With r²SCAN+rVV10 with HSE06 band edges, we obtain for TiSi$_2$ (010) [Cmcm] on a BaSe$_3$ (001) substrate (remark: this method failed a lab check: a barrier's change between two metals on one substrate) a Schottky barrier Φ$_n$ of 0.303 eV and a Schottky barrier Φ$_p$ of 1.55 eV.

With r²SCAN+rVV10 with HSE06 band edges, we obtain for LuS (100) on a NaErS$_2$ (10$\bar{1}$4) substrate (remark: this method failed a lab check: a barrier's change between two metals on one substrate; 4f levels left out) a Schottky barrier Φ$_n$ of 0.209 eV and a Schottky barrier Φ$_p$ of 2.93 eV.

Calculations on Au(111) on MgGa2O4(001) (spinel structure) with r²SCAN+rVV10 with HSE06 band edges yield a Schottky barrier Φ$_n$ of 2.29 eV.

Calculations on YSb (100) on a GeAsSe (001) substrate with r²SCAN+rVV10 with HSE06 band edges (remark: this method failed a lab check: a barrier's change between two metals on one substrate) yield a Schottky barrier Φ$_n$ of 0.411 eV and a Schottky barrier Φ$_p$ of 1.87 eV.

With r²SCAN+rVV10 with HSE06 band edges, we obtain for ZrTe (10$\bar{1}$0) on an As$_2$S$_3$ (010) substrate, lattice match 2 (remark: this method failed a lab check: a barrier's change between two metals on one substrate) a Schottky barrier Φ$_n$ of 1.14 eV and a Schottky barrier Φ$_p$ of 1.57 eV.

Calculations on Td-WTe$_2$/1L WSSe (Se side down) with r²SCAN+rVV10 with HSE06 band edges (remark: this method failed a lab check: a barrier's change between two contacts, against spectra) yield a Schottky barrier Φ$_n$ of 1.23 eV and a Schottky barrier Φ$_p$ of 0.703 eV.

With r²SCAN+rVV10 with HSE06 band edges, we obtain for the Fm-3m TiN(100)/I-42m Cu2ZnGeS4(110) contact (remark: this method failed a lab check: a barrier's change between two metals on one substrate) a Schottky barrier Φ$_n$ of -0.00610 eV and a Schottky barrier Φ$_p$ of 1.67 eV.

With r²SCAN+rVV10 with HSE06 band edges, we obtain for PdSi (111) on an AlSb (110) substrate (remark: this method failed a lab check: a barrier's change between two metals on one substrate) a Schottky barrier Φ$_n$ of 1.03 eV and a Schottky barrier Φ$_p$ of 0.527 eV.